Simulation summary

With HSE06 hybrid DFT, we obtain for Mg4InSbTe4 [Imm2] a magnetic moment of 0.00 μB per atom.